First-principles data

PdO2 in Pnnm, #58 (temperature: 600, doping: 21) was studied in r2SCAN meta-GGA, where its conductivity mass with 10²¹ electrons per cm³ at 600 K equals 1.88 mₑ, its complexity factor with 10²¹ electrons per cm³ at 600 K equals 4.6, its ratio of the best axis's peak power factor with electrons at 600 K to the worst axis's at that doping equals 1.3, its complexity factor with 10²¹ holes per cm³ at 600 K equals 5.3 and its ratio of the best axis's peak power factor with holes at 600 K to the worst axis's at that doping equals 2.1. Within r2SCAN meta-GGA, CaPb2O3 in Immm, #71 (remark: without LO-TO splitting) is found to have a highest zone-center phonon frequency of 341 cm⁻¹.